With rev-vdW-DF2, we obtain for the elementary step PF2O* + * → PFO* + F* on Rh(211) a r(P···F) of the scissile bond in the transition structure of 2.11 angstrom, a magnitude of the imaginary frequency at the transition state in the rigid-slab approximation of 188 cm⁻¹, a net Bader charge on the adsorbate in the activated complex of -0.66 e and a ΔE_ZPE‡ for the forward reaction of -0.04 eV.